Formula  Space group  System  Theory  Result
hexagonal Al₃AgLa₃Ge₂(101̄0) surface  P6̄2m  6.3 Å slab  PBEsol  surface energy 1.07 J/m2
Ru5PdGa5Pb  C2  close pair  r²SCAN+SOC  density of states within about 0.4 eV of the Fermi level 0.447 states/eV per atom
monoclinic Hg₂Mg₃STe₄  Cm  -  PBEsol  volume 31.7 Å³/atom
Zr₃O  -  (112̄0)-oriented film, approx. thickness 11 Å, Sn instead of the outermost Zr  HSE06  calculated band gap 0.00 eV